Simulation summary

With RPBE//r2SCAN+rVV10, we obtain for the etch step (*O)3Si(CH3) + HF(g) + H2O(g) → (*O)2SiF(CH3) + *OH + H2O(g) (HF breaking the Si-O back bond, with H2O as the proton's relay) on a-SiO2 with Si-CH3 species at an areal density of 4.1 nm⁻² (initial coordination shell of the reacting Si: 3 O at 1.62, 1.64 and 1.67 Å plus 1 C at 1.85 Å, scissile bond 1.62 Å, supercell area 1.45 nm²) (remark: r2SCAN+rVV10 missed its lab check on barriers; may include the release of crowding strain; one patch of a glass that a learned potential made; one site of one small amorphous model) a forward barrier from the adsorbed state of 1.27 eV, a saddle-point energy relative to the separated-reactant asymptote of 0.75 eV and a reverse barrier from the adsorbed products of 0.86 eV.

With HSE06-D3(BJ)//r2SCAN+rVV10, we obtain for the etch step (*Ge)2(*GeH)GeH + HF(g) → (*Ge)2(*GeH)GeF + H2(g) (HF replacing H) on Ge(100)-(2×1), with one H on each dimer atom (1.28 nm² cell) (remark: r2SCAN+rVV10 missed its lab check on barriers) a forward barrier from the adsorbed state of 1.58 eV, a saddle-point energy relative to the separated-reactant asymptote of 1.39 eV and a reverse barrier from the adsorbed products of 1.68 eV.

Calculations on the reaction Si-N + HF → Si-F + H-N of one molecule with one Si-N bond in Si3N4 in the amorphous state (breaking one 1.78 Å bond, chosen for its low saddle-point energy, between an attacked Si with 4 N ligands and a leaving N linking 3 Si at 116° and 125° to the bond) with rev-vdW-DF2 on r2SCAN+rVV10 geometries (remark: barely checked against measurements; a learned potential made the glass; probably about 0.2 eV too low, to judge by coupled cluster on molecules; next to no barrier is left with zero-point energy; the attacked bond doesn't fully break) yield an activation barrier ΔE‡ referenced to the molecule's most stable precursor state at the bond of 0.05 eV.

Calculations on the etch step (*Si)GeI3 + HCl(g) → *SiH + GeI3Cl(g) (HCl breaking the last Ge-Si back bond) on Si(111) with one H bonded to every outermost Si atom (periodic surface cell, 1.15 nm² in area) with HSE06-D3(BJ)//r2SCAN+rVV10 with a CCSD(T) cluster correction (remark: r2SCAN+rVV10 missed its lab check on barriers; a lower path may exist) yield an activation energy E_a, referenced to the adsorbed state of 2.88 eV, a saddle-point energy relative to the separated reactants of 2.65 eV, a reverse barrier from the adsorbed products of 2.59 eV and an overall barrier height with desorption, max(E_j − E_i) for state j after state i of 2.88 eV.

Calculations on the reaction Si-N + NH3 → Si-NH2 + H-N of one molecule with one Si-N bond in amorphous hydrogenated silicon carbonitride (a-SiCN:H) containing 21 at.% hydrogen (Si46N32C26H28 model) (for the bond that gave the lowest TS in the search) with rev-vdW-DF2 on r2SCAN+rVV10 geometries (remark: barely checked against measurements; the glass is a bond-switching model; this glass's gap and easiest reactions may be those of defects; probably about 0.2 eV too low, to judge by coupled cluster on molecules; the molecule may have easier ways to react) yield an activation barrier ΔE‡ referenced to the molecule's most stable precursor state at the bond of 0.27 eV.

With rev-vdW-DF2//r2SCAN+rVV10, we obtain for the reaction Cl* + H* → HCl(g) (recombinative desorption) at two neighbouring rebonded atoms at a step's foot (Si-Cl and Ge-H) on otherwise Cl-covered Si(001)-2×1 with rebonded SB steps (4.73 nm² cell) (remark: r2SCAN+rVV10 missed its lab check on barriers; the saddle may be that of another motion) an activation energy of 2.07 eV, a reverse barrier from the adsorbed products of 0.08 eV and an overall kinetic barrier for reaction and desorption (largest cumulative climb between any state and a later one) of 2.69 eV.

Calculations on the reaction [C2H6N]* + Mo(C6H6)2 → [C2H6N]Mo(C6H6)* + C6H6 at a full inhibitor layer of bis(dimethylamino)dimethylsilane (bound by SiMe2(NMe2)2 → SiC4H12N* + C2H6N*; 1.1 per nm²), less one molecule per cell, on bare TiN(100) (1.78 nm² cell) with optB88-vdW//r2SCAN+rVV10 (remark: not checked against measurements; from a constrained structure, not a true saddle; its electronic state is in doubt) yield an activation energy E_a referenced to the adsorbed state of 2.37 eV.

With HSE06-D3(BJ)//r2SCAN+rVV10, we obtain for the reaction O-H* + PH3 → O-PH2* + H2 on amorphous HfO2 with 6.7 OH/nm² (1.19 nm² of surface per supercell) (remark: r2SCAN+rVV10 missed its lab check on barriers; a lower path may exist; one patch of a glass that a learned potential made) an activation energy E_a referenced to the adsorbed state of 2.48 eV and a ΔE‡ relative to the separated reactants of 1.78 eV.